{"formula": "5-coordinated surface site of GaF3 (01-12)", "case": "ligand transfer F* + BCl3 → Cl* + BFCl2, which hands Cl to a top Ga atom (originally bonded to 5 F; already with 2 Cl in place of as many F), surface area of 2.01 nm² per cell", "xc": "r2SCAN+rVV10", "remark": "other bonds change too", "Cl-Ga distance at the transition state (a bond that the reaction forms) [Å]": 2.68, "B-F distance at the transition state (a bond that the reaction forms) [Å]": 1.52, "B-Cl distance at the transition state (a bond that the reaction breaks) [Å]": 1.93, "lower bound on the transition state's imaginary frequency [cm-1]": 67}